DFT results

At the HSE06 on r²SCAN geometries level, a Ga atom (bonded to 4 O; 3.08 Å from the defect) at interstitial H (charge -1; as H on metal; nearest metals In at 1.8 Å, Zn at 2.1 Å, In at 2.8 Å, Ga at 3.1 Å and Zn at 3.3 Å) in a-InGaZnO$_4$ (cooling rate 270 K/ps) (remark: such values missed their lab check; a learned potential made the glass; usually not the lowest form at this charge; includes a lasting rearrangement of the glass) shows a ⁷¹Ga quadrupolar coupling constant C_Q of 21.3 MHz.